With SCAN+rVV10, we obtain for monoclinic Ge2PN3 [No. 4] (remark: doubtful: it includes the strain energy of another functional's geometry) an energy relative to the composition-weighted average of GeN2 and GeP2 in their Pa-3 forms of 186.9 meV atom⁻¹. With r2SCAN, we obtain for monoclinic Ge2P3N [No. 4] (remark: doubtful: the cell and its end members may not have kept one structure) an energy relative to the composition-weighted average of GeN2 and GeP2 in their Pa-3 forms of 83.13 meV atom⁻¹.